Calculated properties

Task: estimate the PBE+U result for CrReO<sub>6</sub> (space group P4mm).
Answer: theoretical energy gap 0.0 eV

Task: estimate the DFT-PBEsol result for LiCaSb (space group P4/nmm) (+1% (001) biaxial strain).
Answer: lowest optical-branch frequency at the BZ center (negative for an imaginary mode) 78.63 1/cm